formula; symmetry; system; method; result
trigonal Al₄TeSe₂S; P3m1; (0001) plane strained biaxially by +1.5%, remaining dimensions unchanged; PBE+D3(BJ); "wavenumber of the lowest-lying optical phonon at the Brillouin zone centre (negative if imaginary) 21.55 cm^-1; direction-averaged optical dielectric constant 6.992; static refractive index n(0) averaged over directions 2.644"
trigonal InGa₅P₆ (indium gallium phosphide); P3m1; -; PET-OMat-S (machine-learned potential); wavenumber of the lowest-lying optical phonon at the Brillouin zone centre (negative if imaginary) 42.31 cm^-1
Sb2Se2Te; -; sheet, +3% biaxial strain in its plane; GGA-PBE; wavenumber of the lowest-lying optical phonon at the Brillouin zone centre (negative if imaginary) 39.30 cm^-1
trigonal intermetallic WMo₂; P3̄m1; -; r²SCAN; wavenumber of the lowest-lying optical phonon at the Brillouin zone centre (negative if imaginary) 182.3 cm^-1
cubic sodium sulphide; -; under biaxial strain of -0.8% in the (001) plane; RPBE; wavenumber of the lowest-lying optical phonon at the Brillouin zone centre (negative if imaginary) 189.8 cm^-1
tetragonal In₃PAs₂; I4̄m2; under biaxial strain of +1.5% in the (001) plane; GGA-PBEsol; wavenumber of the lowest-lying optical phonon at the Brillouin zone centre (negative if imaginary) 48.80 cm^-1
orthorhombic intermetallic TiMo; Cmmm; +1.2% [100]/[010] shear strain; AM05; wavenumber of the lowest-lying optical phonon at the Brillouin zone centre (negative if imaginary) 177.6 cm^-1
Be2Zn3S4Se; R3m; -; PET-MAD-S 1.6+D3(BJ) (machine-learned potential); wavenumber of the lowest-lying optical phonon at the Brillouin zone centre (negative if imaginary) 49.51 cm^-1